Simulation summary

r²SCAN run on low-density amorphous InGaZnO4 (4.75 g/cm³), O atom (bonded to 2 In, 1 Ga and 1 Zn; 2.71 Å from the defect) at an O vacancy (charge 0; the missing O was bonded to 2 Ga and 1 Zn; nearest metals Ga at 2.1 Å, Ga at 2.4 Å, Zn at 2.6 Å, In at 3.6 Å and In at 3.6 Å) (remark: such values missed their lab check; a learned potential made the glass) finished: electric quadrupole coupling constant C_Q of the O-17 nucleus = -3.66 MHz, electric field gradient asymmetry parameter = 0.78
HSE06-D3(BJ)//r2SCAN+rVV10 run on amorphous SiO2 with 4.1 OH per nm², etch step (*O)3SiCl + HCl(g) + H2O(g) → (*O)2SiCl2 + *OH + H2O(g) (HCl breaking the Si-O back bond, with H2O as the proton's relay), at the Si that starts bonded to O at 1.60, O at 1.62, O at 1.64 and Cl at 2.04 Å, whose 1.64 Å bond breaks, 1.45 nm² cell (remark: one patch of a glass that a learned potential made; one site of one small amorphous model; the reference surface relaxed to a lower form; the surface is metastable, as it has a lower form) finished: vacuum-aligned lowest unoccupied level of the product slab, free of gaseous products = -1.90 eV
HISS run on diamond cubic Si in Fd-3m, Mo on Si's site, net spin 2 μB at charge 0 and 1 μB at charge -1 (remark: one charge would lose its carrier to a band; such values missed their lab check) finished: Franck–Condon relaxation energy in charge state 0 after a vertical transition from charge state -1 = 0.06 eV, Huang–Rhys factor on the q = 0 potential energy surface, starting from the q = -1 structure = 1.8, effective phonon energy ħΩ in charge state 0, along the 0/-1 configuration coordinate = 36 meV, Franck–Condon relaxation energy in charge state -1 after a vertical transition from charge state 0 = 0.06 eV, Huang–Rhys factor on the q = -1 potential energy surface, starting from the q = 0 structure = 1.7, effective phonon energy ħΩ in charge state -1, along the 0/-1 configuration coordinate = 37 meV
PBEsol at r2SCAN's lattice run on baddeleyite-type hafnia, substitutional N on the O site neighboring an interstitial H atom, defect charge +2, O site with CN = 3, C1 point symmetry finished: H-N bond distance at the defect site = 1.036 angstrom, d(H···O) from the defect H to the closest acceptor it faces = 2.094 angstrom
r2SCAN+rVV10 run on a shorted capacitor of wurtzite Zn0.67Mg0.33O (0001) between Ta-ended TaN(111) electrodes, 8 cation planes thick, ordered alloy with zigzag chains of the rarer cation, rock-salt TaN strained to fit the film, single domain, planes counted from the interface that the polarization points away from (remark: not checked against measurements; an interface reacted) finished: out-of-plane component of the cation–anion relative polar displacement for cation layer 7 = 0.65 angstrom, out-of-plane component of the cation–anion relative polar displacement for cation layer 8 = -1.05 angstrom
optB88-vdW//r2SCAN+rVV10 run on pristine Ru(0001), reaction OctPO3H2 → C8H18O3P* + H* (by C-H scission; OctPO3H2 = octylphosphonic acid), lateral cell area: 1.57 nm² (remark: r2SCAN+rVV10 missed its lab check on barriers; crowded by its periodic images) finished: Ea from the adsorbed state = 0.83 eV, apparent activation energy relative to the separated reactants = -1.22 eV
ωB97M-V/SMD//B3LYP-D4 with no outer waters run on the aqueous conversion of [Pb(HO2)(OH)(H2O)2] (distorted seesaw, singlet, ligand bound by 1 O, protonated at O) to [Pb(HO2)(OH)(H2O)] (trigonal pyramidal, singlet, ligand bound by 1 O, protonated at O), balanced by liquid water; ligand, in any protonation state: peroxide (remark: not checked against measurements) finished: standard Gibbs free energy change at 25 °C = -9.5 kJ/mol
rev-vdW-DF2 run on the reaction SiH3Cl* → SiH2Cl* + H* on Ni/Si-terminated NiSi(111) (remark: not checked against measurements) finished: reaction energy at infinite separation of the adsorbed species = -1.26 eV
r2SCAN+rVV10//rev-vdW-DF2 run on the reaction BF3* → BF2* + F* on Mo(110) (remark: the same calculation in rev-vdW-DF2 missed its lab check) finished: forward activation barrier from the adsorbed reactant = 0.39 eV, ETS − E(gas-phase reactant) = -0.50 eV
GGA-PBEsol run on perovskite CaZrO3, (110) film at +2% biaxial strain, space group Pnma, pseudocubic axes a ≤ b, single domain at 0 K and fixed strain (remark: not checked against measurements) finished: out-of-plane dielectric constant between fields of ±1 MV/cm = 32.5, electric-field-induced polarisation normal to the film plane at 1 MV/cm = 2.79 μC/cm², stored energy density at an out-of-plane field of 1 MV/cm = 1.39 J/cm³
HSE06-D3(BJ)//r2SCAN+rVV10 run on amorphous TiO2 with 4.1 OH per nm², tricarbonyl(trimethylenemethane)ruthenium adsorbed on a full inhibitor layer of trimethoxy(propyl)silane (bound by Si(nPr)(OMe)3 + H* → SiC5H13O2* + CH4O; 2.0 per nm²), less one molecule per cell,, 1.46 nm² cell (remark: not checked against measurements; one patch of a glass that a learned potential made) finished: molecular E_ads, negative for exothermic adsorption = -0.92 eV
ωB97X-D3(BJ) run on gaseous Al(SiH3)2⁻, singlet, anion of: bis(silyl)aluminium finished: zero-point vibrational energy = 1.282 eV
PBE0-D3(BJ)//ωB97X-D3(BJ) run on gas-phase dissociative electron attachment e⁻ + SiF3(SMe) → SiF2(SMe) + F⁻ (remark: not checked against measurements) finished: 0 K thermochemical limit for the reaction = 3.36 eV
HISS run on zinc-blende Si0.5Ge0.5, interstitial B atom, atomically ordered alloy, net magnetization 0 μB/cell (q = +1), 1 μB/cell (q = 0), metastable structure at q = 0 (remark: one charge is never the lowest (negative U); such values missed their lab check) finished: vertical absorption energy for exciting an electron from the defect at charge 0 to the conduction band = 1.05 eV, vertical emission energy for radiative capture of a hole by the defect in charge state 0 = 0.30 eV
RPBE//rev-vdW-DF2 run on O adatom layer on the (111) face of iridium, simulation cell of 1.03 nm² in the surface plane finished: average formation energy per adsorbate at a coverage of 13.6 nm⁻², relative to gas-phase O2 = -0.79 eV
transition-state theory on RPBE//r2SCAN+rVV10 run on (0001) surface of β-Si3N4 with 6.0 NH2 nm⁻² and 6.0 NH nm⁻², etch step (*N)SiF3 + HF(g) + NH3(g) → *NH + NH3(g) + SiF4(g) (HF breaking the last Si-N back bond, with NH3 as the proton's relay; once the site has reacted with 2 HF; the site also has a dative bond), lateral cell area of 1.50 nm² (remark: r2SCAN+rVV10 missed its lab check on barriers; the reference surface relaxed to a lower form) finished: log10 of the rate constant (s⁻¹) from the adsorbed state at 25 °C = -2.3, log10 of the rate constant (s⁻¹) from the adsorbed state at 250 °C = 3.9, log10 of the rate constant (s⁻¹) from the adsorbed state at 600 °C = 7.2